| Compound | System | Theory | Remark | Result |
|---|---|---|---|---|
| N on O's site near the interface of SiO2 on the polar faces of Al0.25Ga0.75N | 5.6 Å into the amorphous SiO2 from interface 1, the metal face, (0001), of Al0.25Ga0.75N against SiO2, at a site bonded to 2 Si | DFT-HSE06 | one site in one model; this method missed its lab check | Fermi-contact term A$_{iso}$ for N-14, atom of highest spin density, q = 0 29.9 MHz |
| the reaction Ni(iPr-amd)2* → Ni(CH3CH(CH2)NC(CH3)NCH(CH3)CH3)(iPr-amd)* + H* on Al/Ni-terminated NiAl(110) precovered with 1.8 CH3CH(CH2)CH3 per nm² | 1.64 nm² cell, iPr-amd: N,N'-diisopropylacetamidinate | rev-vdW-DF2 | this method missed its lab check on clean surfaces' barriers; the clean surface was searched harder than the layer; it binds differently on the clean surface | difference in gas-referenced transition-state energy between the covered and clean surfaces (covered − clean) 0.39 eV |
| amorphous indium zinc oxide with an atomic In:Zn ratio of 5:1 | Zn atom (bonded to 5 O; to 4 O without the defect; 3.37 Å from the defect) at an O vacancy holding two H (charge 0; as two H on metals; the missing O was bonded to 3 In; nearest metals In at 1.8 Å, In at 2.3 Å, In at 2.4 Å, In at 3.1 Å and In at 3.3 Å) | DFT-r2SCAN | not checked against measurements; a learned potential made the glass; with the core hole its sign may differ | initial-state Zn 1s core-level binding energy shift relative to the Zn average in the defect-free film -0.01 eV; ΔE$_B$(Zn 1s, initial state) with respect to the same site in the defect-free cell -0.04 eV |
| AlN(10$\bar{1}$0) passivated by one NH$_2$ on each outermost Al and one H on each outermost N, after replacing 4.3 NH$_2$ per nm² by Br | reaction NH2(surface) + 1/2 Br2(g) → Br(surface) + 1/2 N2(g) + H2(g), 0.93 nm² cell | RPBE//r2SCAN+rVV10 | not checked against measurements | coverage-averaged reaction energy, 0 → this coverage -0.45 eV |